First-principles data

When CoPtZn6 (space group Fmmm, #69) is calculated with DFT-r2SCAN, the formation energy is -0.17 eV per atom. When MgZrPtCu (space group F-43m, #216) is calculated with DFT-r2SCAN, the formation energy is -0.65 eV per atom. We ran r²SCAN+rVV10 on CmIBr2 (space group C2/m, #12) and found that its formation energy is -1.84 eV per atom. When Sr3Au8Al3 (space group C2/m, #12) is calculated with DFT-r2SCAN, the formation energy is -0.69 eV per atom. When PdGaAl (space group I4mm, #107) is calculated with DFT-r2SCAN, the formation energy is -0.50 eV per atom. We ran r²SCAN+U on Na3Sr2MoO6 (space group C2/m, #12) and found that its formation energy is -2.32 eV per atom. When Ca4In3Ge4 (space group C2/m, #12) is calculated with DFT-r2SCAN, the formation energy is -0.59 eV per atom. When Rb2YbI4 (space group I4/mmm, #139) is calculated with r²SCAN+rVV10, the formation energy is -1.69 eV per atom. When BaIr4Ge6 (space group Fmm2, #42) is calculated with DFT-r2SCAN, the formation energy is -0.41 eV per atom. When K3Te2S (space group P-62m, #189) is calculated with r²SCAN+rVV10, the formation energy is -1.02 eV per atom. We ran DFT-r2SCAN on YIrSn (space group Pnma, #62) and found that its formation energy is -0.91 eV per atom. We ran DFT-r2SCAN on MnFe2SnC (space group C2/m, #12) and found that its formation energy is 0.06 eV per atom. When C17H15N7O (space group P-1, #2) is calculated with r²SCAN+rVV10, the formation energy is -0.01 eV per atom. When FeTiO4 (space group I-4m2, #119) is calculated with r²SCAN+U, the formation energy is -2.23 eV per atom. We ran DFT-r2SCAN on MgZrIn (space group P6_3/mmc, #194) and found that its formation energy is -0.29 eV per atom. When MgCrSi2O6 (space group P2_1/c, #14) is calculated with r²SCAN+U, the formation energy is -2.84 eV per atom. When Hf2MoC3 (space group P-3m1, #164) is calculated with DFT-r2SCAN, the formation energy is -0.71 eV per atom. When Sc4Ir5Al (space group P4/mmm, #123) is calculated with DFT-r2SCAN, the formation energy is -1.09 eV per atom. We ran DFT-r2SCAN on Rh2IrSn4 (space group C2/m, #12) and found that its formation energy is -0.36 eV per atom. We ran r²SCAN+rVV10 on BaInGe2Se6 (space group C2/c, #15) and found that its formation energy is -0.76 eV per atom. We ran DFT-r2SCAN on InGa2Sn2 (space group P4/mbm) and found that its formation energy is 0.17 eV per atom. We ran DFT-r2SCAN on Nb4Ni2N (space group Fd-3m, #227) and found that its formation energy is -0.65 eV per atom. We ran DFT-r2SCAN on LaCu4Ge2 (space group Cmmm, #65) and found that its formation energy is -0.35 eV per atom. When BaPd2O4 (space group I4_1/a, #88) is calculated with DFT-r2SCAN, the formation energy is -1.28 eV per atom.